formula & space group & system & theory & remark & substitutional energy [eV] \\
\hline
CaSb$_{2}$ & P2$_{1}$/m & Ge$_{\mathrm{Sb}}$ center (6-fold site), 1 out of 16 & optB86b-vdW & doubtful: it includes the strain energy of another functional's geometry & 0.28 \\